1. Si3N4 capped with SiO2, Si atom (bonded to 4 N at 1.66 to 1.85 Å; 2.8 Å from the defect's centre; 4.5 Å into the amorphous Si3N4 from the other interface) at a Si dangling bond (backed by three N) with Sb in place of the Si (charge +1; spin moment 1 μB; 6.7 Å into the amorphous Si3N4 from the interface) in a stack: r2SCAN ΔSCF on HSE06 geometries (remark: atoms' shifts narrowly missed their lab check; one small model of the interface; the mean of any spin-split line; the frozen core made Si's shifts 12% too large in test molecules) Si 2p BE shift vs. the same atom without the defect 0.33 eV
2. HZO (HfZrO4) (Pc, monoclinic), complex of a Sc atom occupying a Hf lattice site and a vacant O site, on the O site with 2 Hf + 1 Zr neighbours at a mean 2.11 Å, net spin 0 μB at charge +1 and 1 μB at charge 0: HISS (remark: such values missed their lab check) reorganization energy in charge state +1, from the optimized geometry of charge state 0 1.22 eV, HR factor, q = +1, starting at the q = 0 geometry 34, effective vibrational quantum ħΩ at charge +1 along the generalized coordinate Q between charge states +1 and 0 31 meV, reorganization energy in charge state 0, from the optimized geometry of charge state +1 1.18 eV, HR factor, q = 0, starting at the q = +1 geometry 32, effective vibrational quantum ħΩ at charge 0 along the generalized coordinate Q between charge states +1 and 0 31 meV